Calculations on interstitially incorporated Ge close to where the HfO2/SiO2 stack meets a strained Si0.75Ge0.25(001) layer pseudomorphic to Si (7.0 Å into the Si0.75Ge0.25 from interface 4, the lower (001) face of Si0.75Ge0.25 against SiO2, bonded to 2 Ge + 4 Si at charge +2, bonded to 3 Si at charge -2) with HSE06 (remark: one site in one model; a metastable level; this method missed its lab check) yield a defect transition level (+1/0) above E_V of Si0.75Ge0.25 of 0.08 eV, a conduction band minimum of Si0.75Ge0.25 minus the (+1/0) charge transition level of 0.84 eV, a (+1/0) charge transition level above the VBM of amorphous HfO2 of 3.55 eV, a conduction band minimum of amorphous HfO2 minus the (+1/0) charge transition level of 2.00 eV, a (+1/0) charge transition level above the VBM of amorphous SiO2 of 4.12 eV and a conduction band minimum of amorphous SiO2 minus the (+1/0) charge transition level of 3.35 eV.
With HISS, we obtain for Au on Si's site with added H near the interface of SiO2 on Si0.75Ge0.25(001) strained to Si (distance from interface 1 into the Si0.75Ge0.25: 3.6 Å) (remark: one site in one model; not checked against measurements) a defect transition level (0/-1) above E_V of Si0.75Ge0.25 of 0.48 eV and a defect transition level (-1/-2) above E_V of Si0.75Ge0.25 of 1.08 eV.
With HISS, we obtain for B on Si's site with added H near the interface of pseudomorphic Si0.75Ge0.25 on Si(001) (3.4 Å deep in Si, measured from interface 1) (remark: one site in one model; one charge is only metastable; the passivant doesn't stay bonded at the defect; the same calculation in HSE06 missed its lab check) a defect transition level (0/-1) above E_V of Si0.75Ge0.25 of 2.10 eV and a defect transition level (0/-2) above E_V of Si0.75Ge0.25 of 1.39 eV.